Formula; Space group; Case; Method; Remark; Surface energy per unit area [J m-2]; lab value
PdNi; Pmmn, #59; (001) surface plane, 21.6 Å film; GGA-PBE; -; 1.56; -
HfO2; Pca21, #29; (100) surface plane, 7.9 Å film; revPBE; doubtful: it includes the strain energy of another functional's geometry; 1.00; -
monoclinic AlNbO4; -; (100) surface plane, 5.8 Å film; GGA-PBE; doubtful: it includes the strain energy of another functional's geometry; 0.58; -
hexagonal WC; P-6m2, #187; (11-20) surface plane, 8.8 Å film; SevenNet-l3i5 (machine-learned potential); -; 4.94; WC (P-6m2): mean surface energy 2.8 J/m²
Cd4S2SeTe; Cm, #8; (010) surface plane, 8.6 Å film; r²SCAN; -; 0.29; -
low cristobalite (SiO2); -; (001) surface plane, 7.0 Å film; Vashishta (force field); -; 0.32; SiO2 (amorphous, fused silica): mean surface energy 0.3 J/m² (approximate, solid-vapour)
TiAu3; I4/mmm, #139; (100) surface plane, 6.4 Å film; PET-OMat-S (machine-learned potential); -; 1.27; -
hcp Ag; -; (10-10) surface plane, 12.4 Å film; EAM (force field); -; 0.66; Ag (Fm-3m): mean surface energy 1.14 J/m² (crystal-vapor)
In2GaP2Sb; P3m1, #156; (11-20) surface plane, 6.4 Å film; GGA-PBE; -; 0.41; -
HfZrN2; P4/mmm, #123; (110) surface plane, 9.1 Å film; GGA-PBEsol; doubtful: it includes the strain energy of another functional's geometry; 1.76; -
TaNbP4; Cm; (010) surface, 9.7 Å film; GGA-PBEsol; -; 2.12; -
ZrMo2N3; P6322, #182; (10-10) surface plane, 4.3 Å film; PET-OMAD-S (machine-learned potential); -; 2.32; -
Ag3Sb; Pmmn, #59; (100) surface plane, 7.4 Å film; GGA-PBE; -; 0.48; -
B2 CoTi; Pm-3m, #221; (110) surface plane, 4.2 Å film; PET-OMat-S (machine-learned potential); -; 1.71; -
TiNbGe4; Amm2, #38; (010) surface plane, 5.6 Å film; r²SCAN; doubtful: it includes the strain energy of another functional's geometry; 1.60; -
PtNi2Si6; P-3m1; (11-20) surface, 5.9 Å film; GGA-PBEsol; doubtful: it includes the strain energy of another functional's geometry; 1.48; -
ScB2N3; C2/m, #12; (100) surface plane, 10.6 Å film; SevenNet-0 (machine-learned potential); -; 0.46; -
HfCoNiSi2; P4/nmm; (100) surface, 3.7 Å film; GGA-PBEsol; -; 2.41; -
MnNiO2; P4/mmm, #123; (110) surface plane, 8.7 Å film; PET-OMat-S (machine-learned potential); not the ground state; 0.61; -
HfTiC2; P4/mmm, #123; (110) surface plane, 4.5 Å film; GGA-PBEsol; -; 1.94; -
LiSnSb; Cmc21, #36; (100) surface plane, 4.3 Å film; GGA-PBE; doubtful: it includes the strain energy of another functional's geometry; 0.41; -
Ga2PAs; Pmn21, #31; (100) surface plane, 7.9 Å film; GGA-PBE; -; 0.54; -
Pd2Zn; Pnma; (010) surface, 4.2 Å film; GGA-PBE; -; 1.31; -
C2GeSi5; Cm, #8; (010) surface plane, 14.2 Å film; GGA-PBE; -; 0.82; -
L10 CoPt; P4/mmm, #123; (101) surface plane, 10.9 Å film; MEAM (force field); -; 1.93; -
Cs2GeF6; Fm-3m, #225; (110) surface plane, 9.7 Å film; GGA-PBE; -; 0.14; -
LiI; P63mc; (10-10) surface, 11.9 Å film; GGA-PBE; -; 0.11; -
WMoN2; Imm2, #44; (100) surface plane, 4.3 Å film; MACE-MPA-0 (machine-learned potential); -; 2.09; -
C54 TiSi2; Fddd; (001) surface, 4.2 Å film; GGA-PBEsol; -; 2.07; -
CuAl3; P-3m1, #164; (10-10) surface plane, 4.8 Å film; GGA-PBEsol; -; 0.76; -
fcc Au; -; (311) surface plane, 8.6 Å film; r2SCAN+D4; doubtful: it includes the strain energy of another functional's geometry; 1.28; Au (Fm-3m): mean surface energy 1.41 J/m² (at melting point, in vacuum, zero creep)
Ta2NbC3; Immm, #71; (001) surface plane, 14.3 Å film; PET-OMAD-S (machine-learned potential); -; 3.51; -